{"compound": "L11 PtCu", "space_group": "R-3m", "method": "WC", "electronic DOS in a window of about ±0.2 eV centered on the Fermi energy [states/eV per atom]": 0.440, "average Fermi velocity [10⁵ m/s]": 7.244}
{"compound": "1T-titanium(IV) selenide", "system": "free-standing 2D crystal, 2 layers", "method": "DFT-r2SCAN", "electronic DOS in a window of about ±0.2 eV centered on the Fermi energy [states/eV per atom]": 0.225}
{"compound": "tetragonal AgAlCo", "space_group": "I4mm", "system": "(100) surface, 7.2 Å film", "method": "DFT-PBE", "electronic DOS in a window of about ±0.2 eV centered on the Fermi energy [states/eV per atom]": 0.990}
{"compound": "beta-tungsten diphosphide", "system": "(010) surface, 22.3 Å film", "method": "DFT-PBE", "electronic DOS in a window of about ±0.2 eV centered on the Fermi energy [states/eV per atom]": 0.285}
{"compound": "TiGeSi", "space_group": "F222", "system": "(110) surface, 4.2 Å film", "method": "DFT-PBEsol", "electronic DOS in a window of about ±0.2 eV centered on the Fermi energy [states/eV per atom]": 0.512}
{"compound": "NbRuCoAl", "space_group": "P4mm", "system": "(110) surface, 8.7 Å film", "method": "LDA (VWN)", "remark": "doubtful", "electronic DOS in a window of about ±0.2 eV centered on the Fermi energy [states/eV per atom]": 0.492}
{"compound": "ruthenium monoaluminide", "system": "slab cut parallel to the (110) plane, about 12 Å thick", "method": "DFT-r2SCAN", "electronic DOS in a window of about ±0.2 eV centered on the Fermi energy [states/eV per atom]": 0.838}
{"compound": "orthorhombic AsNbPTa", "space_group": "Imm2", "system": "(010) surface, 8.5 Å film", "method": "DFT-PBE", "electronic DOS in a window of about ±0.2 eV centered on the Fermi energy [states/eV per atom]": 0.690}
{"compound": "VB2", "system": "(11-20) film, about 8 Å thick, with Ta for the outermost V", "method": "DFT (LDA)", "electronic DOS in a window of about ±0.2 eV centered on the Fermi energy [states/eV per atom]": 0.257}
{"compound": "hexagonal AlRh3", "space_group": "P63/mmc", "system": "(0001) surface, 6.5 Å film", "method": "BLYP", "electronic DOS in a window of about ±0.2 eV centered on the Fermi energy [states/eV per atom]": 1.261}
{"compound": "rhombohedral AsBeGeP", "space_group": "R3m", "method": "DFT-PBEsol", "electronic DOS in a window of about ±0.2 eV centered on the Fermi energy [states/eV per atom]": 0.083, "G_Hill [GPa]": 51.11, "VRH-averaged elastic modulus E [GPa]": 126.7, "elastic stiffness coefficient c11 [GPa]": 151.4, "elastic stiffness coefficient c12 [GPa]": 56.93, "elastic stiffness coefficient c13 [GPa]": 36.46}
{"compound": "orthorhombic Co2NiSi6", "space_group": "Immm", "system": "(100) surface, 5.7 Å film", "method": "vdW-DF-cx", "electronic DOS in a window of about ±0.2 eV centered on the Fermi energy [states/eV per atom]": 0.489}
{"compound": "NaCl-type yttrium monoarsenide", "system": "(001) surface, 11.7 Å film", "method": "DFT-PBEsol", "electronic DOS in a window of about ±0.2 eV centered on the Fermi energy [states/eV per atom]": 0.093}
{"compound": "ThRu2B2", "space_group": "Fddd", "system": "(001) surface, 7.5 Å film", "method": "r²SCAN+SOC", "electronic DOS in a window of about ±0.2 eV centered on the Fermi energy [states/eV per atom]": 0.558}
{"compound": "CoPt", "space_group": "R-3m", "system": "(11-20) surface, 9.3 Å film", "method": "DFT-r2SCAN", "electronic DOS in a window of about ±0.2 eV centered on the Fermi energy [states/eV per atom]": 0.974, "spin polarization around the Fermi energy [%]": -67.32, "largest local spin magnetic moment μ_spin [μ_B]": 2.148}
{"compound": "monoclinic ordered TiGe0.5Si1.5", "space_group": "P2/c", "system": "(001) surface, 4.3 Å film", "method": "DFT-PBEsol", "electronic DOS in a window of about ±0.2 eV centered on the Fermi energy [states/eV per atom]": 0.788}
{"compound": "hexagonal AlCu", "space_group": "P-6m2", "system": "(11-20) surface, 8.3 Å film", "method": "r²SCAN+D4", "electronic DOS in a window of about ±0.2 eV centered on the Fermi energy [states/eV per atom]": 0.343}
{"compound": "TiHfCN", "space_group": "P4/mmm", "system": "(110) surface, 4.5 Å film", "method": "DFT-PBEsol", "electronic DOS in a window of about ±0.2 eV centered on the Fermi energy [states/eV per atom]": 0.328}
{"compound": "orthorhombic MoReS2Te2", "space_group": "Imm2", "system": "(110) surface, 5.1 Å film", "method": "DFT-PBE", "electronic DOS in a window of about ±0.2 eV centered on the Fermi energy [states/eV per atom]": 0.396}
{"compound": "orthorhombic iron(III) oxychloride", "space_group": "Pmmn", "method": "DFT (LDA)", "electronic DOS in a window of about ±0.2 eV centered on the Fermi energy [states/eV per atom]": 1.085, "spin polarization around the Fermi energy [%]": -46.66, "largest local spin magnetic moment μ_spin [μ_B]": 3.045}
{"compound": "orthorhombic Co2CuPt", "space_group": "Pmmm", "method": "DFT-PBEsol", "electronic DOS in a window of about ±0.2 eV centered on the Fermi energy [states/eV per atom]": 1.092, "average Fermi velocity [10⁵ m/s]": 2.710, "spin polarization around the Fermi energy [%]": -69.96, "largest local spin magnetic moment μ_spin [μ_B]": 1.690}
{"compound": "orthorhombic La3Sc", "space_group": "Imm2", "system": "(100) surface, 7.2 Å film", "method": "AM05", "electronic DOS in a window of about ±0.2 eV centered on the Fermi energy [states/eV per atom]": 1.646}
{"compound": "vacancy-ordered double perovskite caesium hexachloromolybdate(IV)", "space_group": "Fm-3m", "system": "(111) surface, 12.2 Å film", "method": "DFT-PBE", "electronic DOS in a window of about ±0.2 eV centered on the Fermi energy [states/eV per atom]": 0.788, "spin polarization around the Fermi energy [%]": 100, "largest local spin magnetic moment μ_spin [μ_B]": 1.331}
{"compound": "FeNiB", "space_group": "Fmmm", "system": "(110) surface, 7.1 Å film", "method": "DFT-PBEsol", "electronic DOS in a window of about ±0.2 eV centered on the Fermi energy [states/eV per atom]": 0.798, "spin polarization around the Fermi energy [%]": -40.12}